Compound & Symmetry & Functional & Result \\
\hline
Sr2Ni2GeN & Immm & r2SCAN meta-GGA & states at the Fermi level per eV per atom of its element (Sr 4d) 0.25; states at the Fermi level per eV per atom of its element (Ni 3d) 0.71; states at the Fermi level per eV per atom of its element (Ge 4s) 0.030; states at the Fermi level per eV per atom of its element (Ge 4p) 0.39; states at the Fermi level per eV per atom of its element (N 2p) 0.47 \\
tetragonal ZnCoSrGe2 & I-4m2, No. 119 & r2SCAN meta-GGA & states at the Fermi level per eV per atom of its element (Sr 4d) 0.20; states at the Fermi level per eV per atom of its element (Co 3d) 0.63; states at the Fermi level per eV per atom of its element (Zn 3d) 0.008; states at the Fermi level per eV per atom of its element (Ge 4s) 0.013; states at the Fermi level per eV per atom of its element (Ge 4p) 0.17 \\
orthorhombic BiIn4 & Cmce, No. 64 & r2SCAN+rVV10 & states at the Fermi level per eV per atom of its element (In 5s) 0.12; states at the Fermi level per eV per atom of its element (In 5p) 0.32; states at the Fermi level per eV per atom of its element (Bi 6s) 0.079; states at the Fermi level per eV per atom of its element (Bi 6p) 0.34 \\
perovskite RhSrO3 & Pnma, No. 62 & r2SCAN meta-GGA & states at the Fermi level per eV per atom of its element (Sr 4d) 0.047; states at the Fermi level per eV per atom of its element (Rh 4d) 1.09; states at the Fermi level per eV per atom of its element (O 2p) 0.29 \\